H-covered Si(110) surface, apart from the reacting sites, reaction GeH3C4H9(g) → GeH2C4H9* + H* (dissociative adsorption) at two bonded surface atoms (bare Si and bare Si), in-plane supercell area 1.25 nm²; r2SCAN+rVV10 (remark: not checked against measurements); adsorption energy before reaction (negative if bound): -0.68 eV; product energy referenced to the separated reactants, at the energetically preferred site found: -2.69 eV
α-cristobalite SiO2(101) with 4.9 single silanols per nm², reaction Al-O-H* + Hf(NMe2)4 → Al-O-Hf(NMe2)3* + HNMe2 (next cycle's ligand exchange; following O-H* + AlMe3 → O-AlMe2* + CH4 and then O-AlMe2* + H2O → O-AlMe(OH)* + CH4 and then O-AlMe(OH)* + H2O → O-Al(OH)2* + CH4; the grafted Al is bonded to one O and one OH of the surface), 1.63 nm² cell; RPBE//r2SCAN+rVV10 (remark: not checked against measurements); adsorption energy before reaction (negative if bound): -0.47 eV; energy change from the separated reactants to the separated products, at the energetically preferred site found: -0.86 eV
otherwise H-covered Si(001)-2×1, reaction GeCl4(g) → GeCl3* + Cl* (dissociative adsorption; GeCl3 goes to the Ge atom and Cl to the Si atom) at the two atoms of one dimer (bare Si and bare Ge), 2.36 nm² cell; HSE06-D3(BJ)//r2SCAN+rVV10 (remark: not checked against measurements); adsorption energy before reaction (negative if bound): -0.59 eV; reaction energy ΔE, separated reactants → product: -3.29 eV
Ge(100)-(2×1), with one F on each dimer atom, etch step (*Ge)2(*GeF)GeF + HF(g) → (*Ge)2GeF2 + *GeHF (HF breaking the Ge-Ge dimer bond), 1.28 nm² cell; HSE06-D3(BJ)//r2SCAN+rVV10 with a ωB97M-V cluster correction (remark: not checked against measurements); reactant adsorption energy (negative if bound): -0.41 eV; ΔE (separated reactants → product): -0.93 eV
AlN(0001), with three F for every four top Al atoms, etch step *AlF + HF(g) → *AlF-F + H (on 1 N) (HF splitting its H-F bond), initial-state bond distances from one N at the site to Al: 1.91, 1.91, 1.91 and 1.91 Å, surface cell of 1.00 nm²; RPBE//r2SCAN+rVV10 (remark: not checked against measurements; the polar slab has an unscreened field); reactant adsorption energy (negative if bound): -0.84 eV; ΔE (separated reactants → product): -0.28 eV
β-Si3N4(0001) with 6.0 NH2 and 6.0 NH per nm², reaction N-H* + WCl5 → N-WCl4* + HCl (first ligand exchange), 1.50 nm² cell; rev-vdW-DF2//r2SCAN+rVV10 (remark: not checked against measurements); adsorption energy before reaction (negative if bound): -1.36 eV; E_rxn with the gaseous product still adsorbed, relative to the separated reactants: -0.84 eV
H-passivated 4H-SiC(0001) surface with bilayer steps, reaction SiHCl(g) + H* → SiH2Cl* (insertion in a surface bond) at a surface C atom at a step's edge, in-plane supercell area 2.62 nm²; HSE06-D3(BJ)//r2SCAN+rVV10 (remark: not checked against measurements); adsorption energy before reaction (negative if bound): -0.82 eV; reaction energy ΔE, separated reactants → product: -2.12 eV
amorphous InGaZnO4 with 6.9 OH per nm², reaction O-Mg(C5H5)* + H2O → O-Mg(OH)* + CpH (co-reactant's ligand exchange; following O-H* + MgCp2 → O-Mg(C5H5)* + CpH; the grafted Mg is bonded to one O and one OH of the surface), 1.16 nm² cell; HSE06-D3(BJ)//r2SCAN+rVV10 (remark: not checked against measurements; one patch of a glass that a learned potential made); adsorption energy before reaction (negative if bound): -0.92 eV; reaction energy from separated reactants to separated products: 0.39 eV; energy change from the separated reactants to the separated products, at the energetically preferred site found: -0.02 eV; E_rxn with the gaseous product still adsorbed, relative to the separated reactants: -0.43 eV; E_des of the gaseous product: 0.82 eV